Simulation summary

## decomposition of adsorbed Al(C2H5)2 to adsorbed Al(C2H5) and adsorbed C2H5 on Al/Rh-terminated RhAl(110)
harmonic transition-state theory on r²SCAN+rVV10//rev-vdW-DF2 results
remark: the same calculation in rev-vdW-DF2 missed its lab check on barriers
log10 of the forward rate constant in s⁻¹ (200 °C): 10.9
log10 of the forward rate constant in s⁻¹ (300 °C): 11.2
log10 of the forward rate constant in s⁻¹ (400 °C): 11.5
log10 of the backward rate constant in s⁻¹ (300 °C, per site at unit coverages): 9.1

## uncovered (110) face of molybdenum, O atom (bonded to C, and to 2 Mo of the surface; one of 2 alike) of intact adsorbed tricarbonyl(2,3-dimethylbutadiene)ruthenium, adsorbed at a surface density of 0.89 × 10¹⁴ per cm²
RPBE ΔSCF on r²SCAN+rVV10 geometries results
remark: not checked against measurements; at best metastable, as a reacted form is lower
core-level O 1s binding-energy shift (relative to O bonded to C in gaseous Ru(dmbd)(CO)3, after adding the adsorbate-free surface's work function): -3.16 eV

## [MoF2(OH)(H2O)3](aq), octahedral, S = 3/2
B3LYP-D4/C-PCM with no outer waters results
highest harmonic wavenumber: 3814 cm-1

## third transition state in the aqueous cleavage of the Si-O bond of Si(OH)F2-OSiH3 (a cluster model of SiO2) by F⁻, 2 further explicit waters, etchant at 1 mol/L, associative path; at this point: Si-O breaks and 2 H transfers
ωB97M-V/SMD//B3LYP-D4 results
Si-O Wiberg bond order (bond to the leaving group): 0.43
intrinsic atomic orbital charge on the central Si: 1.92 e
intrinsic atomic orbital charge on the leaving O: -0.93 e

## Al(CH3CH(CH2)CH3)2(EtCp) adsorbed on Al-terminated RuAl(100)
detailed balance with unit sticking on r²SCAN+rVV10//rev-vdW-DF2 results
remark: the same calculation in rev-vdW-DF2 missed its lab check on binding energies
log10 of the desorption rate constant in s⁻¹ (200 °C): -0.1
log10 of the desorption rate constant in s⁻¹ (300 °C): 3.4
log10 of the desorption rate constant in s⁻¹ (400 °C): 5.9

## reaction Rh(C2H4)(Cp)* → Rh(C2H4)* + (Cp)* on Si-terminated MnP-type RhSi(011) (axes b < a < c)
optB88-vdW//rev-vdW-DF2 results
remark: this method puts whole depositions too far uphill
reaction energy (each species adsorbed separately): -0.03 eV

## a shorted capacitor of polar (Pca21) Hf0.5Zr0.5O2 (111) between Ru(0001) electrodes, 6 cation planes thick, ordered alloy, hcp Ru strained to fit the film, abrupt single-domain model, polarization counted from cubic fluorite, with 1 O added for each outermost cation at its top interface, polarized away from the top interface, at the interface that the polarization points toward
r²SCAN+rVV10 results
remark: not checked against measurements
areal density of contacts from the film's O to the electrode's Ru: 6.6 per nm²
shortest length of contacts from the film's O to the electrode's Ru: 2.05 Å
mean length of contacts from the film's O to the electrode's Ru: 2.09 Å
areal density of contacts from the film's Zr to the electrode's Ru: 17.7 per nm²
shortest length of contacts from the film's Zr to the electrode's Ru: 2.98 Å
mean length of contacts from the film's Zr to the electrode's Ru: 3.44 Å

## otherwise H-covered 3C-SiC(001)-2×1, reaction C2H2(g) → C2H2* (addition to dangling bonds; one C atom bonds to each site) at the two atoms of one dimer (bare Si and bare Si), in-plane supercell area 1.52 nm²
r²SCAN+rVV10 results
length of the new C-Si bond in the product (shorter of two): 1.90 Å
length of the new C-Si bond in the product (longer of two): 1.90 Å